r2SCAN+rVV10 run on amorphous SiOCN with 11 at.% H (Si₄₀O₄₀N₁₈C₁₀H₁₄ model), reaction Si-O + H2O → Si-OH + H-O of one molecule with one Si-O bond, r(Si–O) = 1.67 Å, θ(Si–O–Si) = 172°, one bond selected for low E_product, attacked Si CN = 3 (O) + 1 (C), leaving O CN = 2 (Si) (remark: not checked against measurements; the glass is a bond-switching model) finished: energy of the molecule beside the bond before it reacts (relative to the free gas and the empty glass) = -0.61 eV
ωB97M-V//ωB97X-D3(BJ) run on the gas-phase dissociation CHF2CF2⁻ → CHF2CF⁻ + F, parent molecule: 1,1,2,2-tetrafluoroethyl radical (remark: not checked against measurements) finished: dissociation energy at 0 K = 4.92 eV
RPBE//rev-vdW-DF2 run on dissociation of adsorbed SiClCH₃ into adsorbed SiCH₃ and Cl on Mo(110) (remark: not checked against measurements) finished: reaction energy (each species adsorbed separately) = -1.55 eV
DFT (r2SCAN) run on amorphous mixed oxide of indium, gallium and zinc in the atomic proportions 4:2:3, In atom (bonded to 5 O; 2.59 Å from the defect) at interstitial H (charge +1; as a hydroxyl; nearest metals Zn at 2.4 Å, In at 2.5 Å, Zn at 2.5 Å, In at 2.6 Å and In at 2.6 Å) (remark: such values missed their lab check, which had only other elements; a learned potential made the glass; the sign means little, as η is near 1) finished: quadrupole coupling C_Q of ¹¹⁵In = -197 MHz, field-gradient asymmetry η = 0.93
ωB97X-D3(BJ) run on gaseous HfH⁻, triplet, anion of: hafnium monohydride finished: Hirshfeld charge on the Hf atom = -0.70 e, Hirshfeld charge on the H atom = -0.30 e, Hirshfeld spin population on the Hf atom = 1.98, Hirshfeld spin population on the H atom = 0.02
transition-state theory on optB88-vdW//r2SCAN+rVV10 run on amorphous SiO₂ film surface with an areal OH density of 4.1/nm², reaction O-H* + SiH3Me → O-SiH2Me* + H2 (SiH3Me = methylsilane), 1.45 nm² supercell, gas pressure 10 Pa (remark: r2SCAN+rVV10 missed its lab check on sticking probabilities; one patch of a glass that a learned potential made; the slab has a lower form) finished: log10 of the net rate per site in s⁻¹, ignoring competing reactions (150 °C) = -9.7, log10 of the net rate per site in s⁻¹, ignoring competing reactions (250 °C) = -7.8, log10 of the net rate per site in s⁻¹, ignoring competing reactions (350 °C) = -6.5, log10 of the net rate per site in s⁻¹, ignoring competing reactions (450 °C) = -5.6
HSE06-D3(BJ)//r2SCAN+rVV10 run on chlorinated (0001) face of α-phase Al₂O₃ with surface densities of 5.1 nm⁻² for terminal Cl and 5.1 nm⁻² for μ-OH, etch step *AlCl + *O + HF(g) + HF(g) → *AlCl-F + *O-H + HF(g) (HF splitting its H-F bond over AlCl and O, with a second HF as the proton's relay), lateral cell size: 1.37 nm² (remark: not checked against measurements; a higher saddle may lie on the way; the saddle covers only a later part of the step) finished: activation barrier (from the start of the path) = 0.21 eV, transition-state energy (relative to the separated reactants) = -0.51 eV, overall barrier (largest rise from any state to a later one, desorption included) = 0.45 eV
optB88-vdW//rev-vdW-DF2 run on surface dissociation step SiF₂N(CH₃)₂* + * → SiFN(CH₃)₂* + F* on Ni/Si-terminated NiSi(111) (remark: not checked against measurements; the surface itself rearranges) finished: reaction energy (each species adsorbed separately) = -0.12 eV
DFT (r2SCAN) run on Si at the coincidence-site interface formed by Mo(110) and wurtzite-type AlN(000-1) with N termination, optimal segregation site, A = 0.84 nm² per solute, coincidence lattice of 6:5 surface meshes, azimuthal rotation 19.5°, AlN strained by 1.4% and -0.6% (remark: an idealized interface, with no sites tried inside the AlN) finished: shortest Si-Mo distance from the solute = 2.46 Å, shortest Si-N distance from the solute = 2.91 Å, shortest Si-Al distance from the solute = 2.94 Å, Bader charge of the Si solute = -0.44 e, Voronoi volume of the Si solute = 14.7 Å³
B2GP-PLYP-D3(BJ)//ωB97X-D3(BJ) run on the gas-phase dissociation ZnClI → ZnCl + I (remark: not checked against measurements) finished: bond dissociation energy at 0 K = 3.22 eV
r2SCAN+rVV10 run on (0001) face of beta-Si₃N₄ carrying 6.0 OH and 6.0 NH groups per square nanometer, etch step (*N)SiF3 + HF(g) + NH3(g) → *NH + NH3(g) + SiF4(g) (HF breaking the last Si-N back bond, with NH3 as the proton's relay; once the site has reacted with 2 HF), lateral cell size: 1.50 nm² (remark: a lower adsorbed state, with the proton already passed, may exist; a proton is already shared or passed in the adsorbed state; the surface is metastable, as it has a lower form) finished: zero-point correction to the activation barrier (from the adsorbed state) = -0.07 eV, zero-point correction to the co-adsorption energy of both molecules before reaction = 0.19 eV
DFT (r2SCAN) run on amorphous In-Ga-Zn oxide (In:Ga:Zn = 2:1:1), In atom (bonded to 5 O and 1 H; to 6 O without the defect; 2.29 Å from the defect) at an O vacancy holding one H (charge +1; as H on metal; the missing O was bonded to 3 In and 1 Zn; nearest metals In at 1.9 Å, In at 2.2 Å, In at 2.3 Å, Ga at 3.5 Å and Zn at 3.5 Å) (remark: not checked against measurements; a learned potential made the glass; includes a lasting rearrangement of the glass; without the cell's charged background, about 0.2 eV higher per unit of positive charge; with the core hole its sign may differ) finished: initial-state In 1s binding-energy shift (relative to its element's mean in the defect-free film) = 0.49 eV, initial-state In 1s binding-energy shift (relative to the same atom without the defect) = 0.35 eV